First-principles data

CoW₃₁N₄₈ (space group Cm, No. 8) / r2SCAN / shear modulus of elasticity: 190 GPa / modulus of elasticity: 463 GPa